crystal; symmetry; case; method; result; expt.
orthorhombic AgB3O5; P21212, No. 18; -; r²SCAN; "depth of the self-trapped hole's level 2.14 eV; hole self-trapping energy 0.86 eV"; -
monoclinic Cu3Ge2Nb2O12; C2/m, No. 12; (20-1) slab; r2SCAN+U; surface energy 1.11 J/m²; -
hexagonal OsB2; P63/mmc, No. 194; -; r²SCAN; magnetic moment 0.00 μB per atom; -
MgIn2SnN4; Pmn21; -; r2SCAN+rVV10; magnetic moment 0.00 μB per atom; -
orthorhombic Dy9Pr6H4O15F11; Amm2, No. 38; -; r²SCAN; "shear modulus 55 GPa; Young's modulus 146 GPa"; -
triclinic Sn2Hg3Ag4Se9; P1, No. 1; -; r2SCAN+rVV10; "density 6.79 g/cm³; energy above competing phases 28 meV/atom; cohesive energy 2.81 eV/atom"; -
FeB3; P21/m; -; r²SCAN; volume 7.2 Å³ per atom; -
triclinic C12As4N12BrF31; P1, No. 1; -; HSE06+D3; volume 14.0 Å³ per atom; -
orthorhombic Mo3Mn2Cu2O12; P212121, No. 19; -; r2SCAN+U; "largest atomic moment 4.15 μB; magnetisation 0.00 T; lead of parallel spins over the best other order -9 meV per magnetic atom"; -
YCI; C2/m; -; rev-vdW-DF2; calculated band gap 0.00 eV; band gap = 0 eV (a metal, no gap)
tetragonal ZrSrSb; P4/nmm, No. 129; -; r²SCAN; formation energy -0.87 eV per atom; -
hR24-WB3; R-3m, No. 166; -; r²SCAN; "surface energy of the lowest termination of the easiest face 2.89 J/m²; work function of the lowest termination of the easiest face 6.00 eV"; -